The (11-20) surface plane of trigonal AgCo (#156) (8.1-Å-thick slab) was studied in PBEsol, where its surface energy γ equals 1.44 J m⁻².

Within rev-vdW-DF2, triclinic Al3AgCu3 (#1) is found to have a theoretical electronic band gap of 0.00 eV.

The (1 0 0) surface plane of tetragonal CoRuSc6 (#139) (4.4-Å-thick slab) was studied in PBEsol, where its N(E) within ~0.2 eV of EF equals 1.298 states/eV per atom and its max. atomic spin moment ms equals 0.000 Bohr magnetons.

A thin film exposing the (111) face of Ru3V (~9 Å thick, outermost Ru replaced by Zn) was studied in PBEsol, where its work function Φ equals 4.83 eV.